First-principles data

non-crystalline In-Zn oxide of metal composition In:Zn = 2:1, O atom (bonded to 3 In; 3.75 Å from the defect) at two interstitial H from a split H2 (charge 0; as one H on metal and a hydroxyl; the metals nearest to either H are Zn at 1.6 Å, Zn at 1.7 Å, In at 2.6 Å, Zn at 2.6 Å and In at 2.6 Å); r²SCAN (remark: not checked against measurements; a learned potential made the glass; with the core hole its sign may differ); initial-state chemical shift of the O 1s binding energy from its mean in the defect-free film: -0.07 eV; O 1s binding energy shift without final-state effects, relative to the same atom in the absence of the defect: 0.20 eV
Ga2O3 in the amorphous state, O atom (bonded to 3 Ga; 2.23 Å from the defect) at interstitial H (charge -1; as H on metal; nearest metals Ga at 1.5 Å, Ga at 2.6 Å, Ga at 2.6 Å, Ga at 2.7 Å and Ga at 3.4 Å); r²SCAN (remark: not checked against measurements; a learned potential made the glass; usually not the lowest form at this charge; without the cell's charged background, about 0.2 eV higher per unit of positive charge; with the core hole its sign may differ); initial-state chemical shift of the O 1s binding energy from its mean in the defect-free film: -0.43 eV; O 1s binding energy shift without final-state effects, relative to the same atom in the absence of the defect: -0.14 eV
In2O3 in the amorphous state, O atom (bonded to 3 In; 2.86 Å from the defect) at an O vacancy holding one H (charge -1; as H on metal; the missing O was bonded to 3 In; nearest metals In at 1.7 Å, In at 1.9 Å, In at 2.2 Å, In at 3.3 Å and In at 3.7 Å); r²SCAN (remark: not checked against measurements; a learned potential made the glass; the structure isn't a minimum in HSE06; it may ionize in a larger cell; metals trap two of the electrons, and in HSE06 such forms are almost never as stable as charge +1; without the cell's charged background, about 0.2 eV higher per unit of positive charge; with the core hole its sign may differ); initial-state chemical shift of the O 1s binding energy from its mean in the defect-free film: 0.10 eV; O 1s binding energy shift without final-state effects, relative to the same atom in the absence of the defect: 0.15 eV
non-crystalline In-Zn oxide of metal composition In:Zn = 5:1, O atom (bonded to 3 In; to 4 In without the defect; 2.21 Å from the defect) at an O vacancy (charge +2; the missing O was bonded to 4 In; nearest metals In at 2.3 Å, In at 2.7 Å, In at 2.7 Å, In at 2.9 Å and In at 3.5 Å); r²SCAN (remark: not checked against measurements; a learned potential made the glass; includes a lasting rearrangement of the glass; without the cell's charged background, about 0.2 eV higher per unit of positive charge; with the core hole its sign may differ); initial-state chemical shift of the O 1s binding energy from its mean in the defect-free film: 0.16 eV; O 1s binding energy shift without final-state effects, relative to the same atom in the absence of the defect: -0.24 eV
non-crystalline In-Ga oxide of metal composition In:Ga = 2:1, O atom (bonded to 3 In and 1 Ga; to 2 In and 1 Ga without the defect; 2.91 Å from the defect) at an O vacancy holding one H (charge +1; as H on metal; the missing O was bonded to 1 In and 2 Ga; nearest metals In at 1.6 Å, Ga at 1.9 Å, Ga at 3.2 Å, In at 3.2 Å and Ga at 3.3 Å); r²SCAN (remark: not checked against measurements; a learned potential made the glass; includes a lasting rearrangement of the glass; without the cell's charged background, about 0.2 eV higher per unit of positive charge; with the core hole its sign may differ); initial-state chemical shift of the O 1s binding energy from its mean in the defect-free film: 0.45 eV; O 1s binding energy shift without final-state effects, relative to the same atom in the absence of the defect: 0.31 eV
non-crystalline In-Ga oxide of metal composition In:Ga = 1:1, O atom (bonded to 1 In and 2 Ga; 2.68 Å from the defect) at an O vacancy holding one H (charge -1; as H on metal; the missing O was bonded to 3 In and 1 Ga; nearest metals Ga at 1.9 Å, In at 2.4 Å, In at 2.6 Å, In at 2.7 Å and In at 3.1 Å); r²SCAN (remark: not checked against measurements; a learned potential made the glass; it may ionize in a larger cell; metals trap two of the electrons, and in HSE06 such forms are almost never as stable as charge +1; includes a lasting rearrangement of the glass; without the cell's charged background, about 0.2 eV higher per unit of positive charge; with the core hole its sign may differ); initial-state chemical shift of the O 1s binding energy from its mean in the defect-free film: -0.05 eV; O 1s binding energy shift without final-state effects, relative to the same atom in the absence of the defect: 0.01 eV
non-crystalline Ga-Zn oxide of metal composition Ga:Zn = 2:1, O atom (bonded to 2 Ga and 1 Zn; 3.43 Å from the defect) at an O vacancy (charge +2; the missing O was bonded to 2 Ga and 1 Zn; nearest metals Ga at 1.8 Å, Zn at 2.3 Å, Ga at 2.4 Å, Ga at 3.1 Å and Ga at 3.1 Å); r²SCAN (remark: not checked against measurements; a learned potential made the glass; without the cell's charged background, about 0.2 eV higher per unit of positive charge; with the core hole its sign may differ); initial-state chemical shift of the O 1s binding energy from its mean in the defect-free film: -0.44 eV; O 1s binding energy shift without final-state effects, relative to the same atom in the absence of the defect: 0.10 eV
In-Ga-Zn oxide (amorphous, 3:2:1 metal atomic ratio), O atom (bonded to 2 In and 2 Ga; 3.82 Å from the defect) at an O vacancy holding two H (charge +2; as one H on metal and a hydroxyl; the missing O was bonded to 2 In and 2 Ga; nearest metals Ga at 1.7 Å, In at 2.3 Å, In at 2.4 Å, Ga at 2.6 Å and In at 3.5 Å); r²SCAN (remark: not checked against measurements; a learned potential made the glass; without the cell's charged background, about 0.2 eV higher per unit of positive charge; with the core hole its sign may differ); initial-state chemical shift of the O 1s binding energy from its mean in the defect-free film: 0.54 eV; O 1s binding energy shift without final-state effects, relative to the same atom in the absence of the defect: 0.19 eV